Computed values

[PET-OMAD-S (machine-learned potential)] tetragonal ZnCd3Te4 in #115 (remark: without LO-TO splitting): top zone-centre optical mode = 178 cm⁻¹
[r2SCAN+rVV10] Nb2Pd in Fmmm, +1% biaxial strain in the (100) plane: mean atomic volume = 16.7 Å3/atom